Computed values

Compound  Method  Remark  Result
the Σ13 (510)[001] symmetric tilt grain boundary in fcc Au  LAK + Landauer transport  the same calculation in r2SCAN missed its lab check  resistance-area product 0.152 fΩ m²; mean electron reflectivity 11.8 %; Landauer G/A 0.7757 ×10¹⁵ S/m²
symmetric tilt grain boundary (501)[010] of C11b-type WSi2  PBEsol with spin–orbit coupling + Landauer transport  the same calculation in r2SCAN missed its lab check on pure metals' clean boundaries; sensitive to the cell, as the crystal has few channels  resistance-area product 7.68 fΩ m²; mean electron reflectivity 50.5 %; Landauer G/A 0.06579 ×10¹⁵ S/m²
asymmetric 33.6° grain boundary (-2 -13 5)/(-3 -3 2) (Σ33) in L12 Zr3Al  LAK + Landauer transport  the same calculation in r2SCAN missed its lab check on pure metals' clean boundaries; a lower structure may exist; may depend on the cell's size  resistance-area product 3.08 fΩ m²; average electron reflection coefficient, incident from the (-2 -13 5) grain 62.0 %; average electron reflection coefficient, incident from the (-3 -3 2) grain 60.8 %; Landauer G/A 0.1994 ×10¹⁵ S/m²
CsCl-type OsAl (2 3 1) planar fault (initial APB vector 1/2[1 -1 1], final vector ≈ [0.65 -0.62 0.57])  PBEsol with spin–orbit coupling + Landauer transport  the same calculation in r2SCAN missed its lab check on pure metals' clean boundaries; it slid to another displacement vector as it relaxed  resistance-area product 1.39 fΩ m²; mean electron reflectivity 63.4 %; Landauer G/A 0.4564 ×10¹⁵ S/m²